{"compound": "w-AlN", "system": "titanium–calcium complex (Ti(Al)–Ca(Al)), charge 0, atom: Ti with 4 N at 1.85 to 1.96 Å, part of the defect", "method": "PBEsol ΔSCF on r2SCAN geometries", "remark": "such values missed their lab check, which had only other elements", "core-level Ti 2p binding-energy shift (relative to Ti on Al's site at charge +1) [eV]": -0.74}
{"compound": "TiN(001)/amorphous Al2O3/TiN(001)", "system": "Ti atom (bonded to 1 H at 1.92 Å and 5 N at 2.04 to 2.16 Å; bonded to the added H; 1.9 Å into the electrode from the electrode's outer plane) at interstitial H (3.6 Å into the electrode from the electrode's outer plane) in a stack", "method": "LAK ΔSCF on r2SCAN geometries", "remark": "atoms' shifts narrowly missed their lab check; one small model of the interface; the stack has a lower, rebuilt form", "core-level Ti 2p binding-energy shift (relative to the same atom without the defect) [eV]": -0.20}
{"compound": "baddeleyite-type HfO2", "system": "titanium–fluorine complex (Ti(Hf)–F(O)), charge +1, on the O site with 3 Hf at 2.04 to 2.14 Å, atom: Ti with 6 O at 1.89 to 2.27 Å and 1 F at 2.14 Å, part of the defect", "method": "HSE06 ΔSCF on r2SCAN geometries", "remark": "such values missed their lab check, which had only other elements", "core-level Ti 2p binding-energy shift (relative to Ti on Hf's site at charge 0) [eV]": 0.39}
{"compound": "ordered Hf0.5Zr0.5O2", "space_group": "Pc, no. 7", "system": "yttrium–titanium complex (Y(Zr)–Ti(Hf)), polar orthorhombic phase, Hf and Zr in alternate (001) planes, charge -1, atom: Ti with 7 O at 1.87 to 2.43 Å, part of the defect", "method": "PBEsol ΔSCF on r2SCAN geometries", "remark": "such values missed their lab check, which had only other elements", "core-level Ti 2p binding-energy shift (relative to Ti on Hf's site at charge 0) [eV]": -0.25}
{"compound": "molybdenite (MoS2)", "space_group": "P63/mmc, no. 194", "system": "vacancy–titanium complex (V(S)–Ti(Mo)), 2H polytype, at the measured lattice, charge -2, atom: Ti with 5 S at 2.37 to 2.39 Å, part of the defect", "method": "HSE06 ΔSCF on r2SCAN geometries", "remark": "such values missed their lab check, which had only other elements", "core-level Ti 2p binding-energy shift (relative to Ti on Mo's site at charge -2) [eV]": 0.06}
{"compound": "amorphous ZrO2 between TiN(001) electrodes with 5.2 more O per nm²", "system": "Ti atom (bonded to 5 N at 1.92 to 2.14 Å; 2.2 Å from the defect's centre; 0.3 Å into the electrode from the electrode's outer plane) at an O vacancy (1.9 Å into the amorphous ZrO2 from the electrode's outer plane) in a stack", "method": "LAK ΔSCF on r2SCAN geometries", "remark": "atoms' shifts narrowly missed their lab check; one small model of the interface; a lower structure may be missing", "core-level Ti 2p binding-energy shift (relative to the same atom without the defect) [eV]": -0.71}
{"compound": "HfSiO4", "space_group": "I41/amd, no. 141", "system": "titanium–silicon complex (Ti(Hf)–Si(Hf)), charge 0, atom: Ti with 8 O at 1.86 to 2.69 Å, part of the defect", "method": "HSE06 ΔSCF on r2SCAN geometries", "remark": "such values missed their lab check, which had only other elements", "core-level Ti 2p binding-energy shift (relative to Ti on Hf's site at charge 0) [eV]": -0.25}
{"compound": "Ti3AlC(001)/m-HfO2(001)/Ti3AlC(001) stack", "system": "Ti atom (bonded to 1 C at 2.12 Å, 1 Cl at 2.43 Å, 4 Al at 2.64 to 3.09 Å and 1 Hf at 3.24 Å; bonded to the added Cl; in the electrode's outer plane) at Cl on O's site (2.2 Å into the monoclinic HfO2(001) from the electrode's outer plane) in a stack", "method": "PBEsol ΔSCF on r2SCAN geometries", "remark": "atoms' shifts narrowly missed their lab check; one small model of the interface; the stack's own moments are left out", "core-level Ti 2p binding-energy shift (relative to the same atom without the defect) [eV]": -0.40, "initial-state part of the Ti 2p shift (relative to the same atom without the defect) [eV]": -0.42, "final-state (screening) part of the Ti 2p shift (relative to the same atom without the defect) [eV]": 0.02}